DFT results

AuBiIn (F-43m) by GGA-PBE -> near-Fermi-level density of states (DOS, window half-width ≈ 0.2 eV) 0.598 states/eV per atom
LaRhIn (P-62m) by PW91 -> near-Fermi-level density of states (DOS, window half-width ≈ 0.2 eV) 0.790 states/eV per atom
Sn2WCrS8, sheet, +1.5% biaxial strain in its plane by GGA-PBEsol (remark: doubtful: the average over energy may be far from the value at the Fermi level itself, and can even change the other way) -> near-Fermi-level density of states (DOS, window half-width ≈ 0.2 eV) 0.389 states/eV per atom
Ni2NF (P-4m2) by LDA (remark: doubtful) -> near-Fermi-level density of states (DOS, window half-width ≈ 0.2 eV) 0.373 states/eV per atom